Computed values

HISS run on La2GdAl3F18 (lanthanum gadolinium aluminum fluoride) (space group Immm, orthorhombic) finished: average electron effective mass = 0.64 m0